Calculated properties

crystal, system, theory, remark, result
Al(C₂H₅)₂I/Al₃Sc(111) with mixed Al/Sc termination, -, rev-vdW-DF2, "an adsorbate has partly split; some starts fell apart, so it may be short-lived", d_max(Al-C) within the adsorbate 2.01 Å; longest C-C bond length in the adsorbate 1.54 Å; intra-adsorbate Al–I bond length 3.08 Å
Al(CH3CH(CH2)CH3)3 adsorbed on Al-terminated θ-CuAl2(001) precovered with 1.6 dmap per nm², "1.83 nm² cell, dmap: 1-dimethylamino-2-propoxide", rev-vdW-DF2, "an adsorbed state may be short-lived; only a state on top of the layer, and a chemisorbed one may have been missed; it may split as it lands", d_max(Al-C) within the adsorbate 2.00 Å; longest C-C bond length in the adsorbate 1.54 Å
Al(CH3CH(CH2)CH3)2Cp adsorbed on Al-terminated Al3Ti(110), -, rev-vdW-DF2, -, d_max(Al-C) within the adsorbate 2.25 Å; longest C-C bond length in the adsorbate 1.54 Å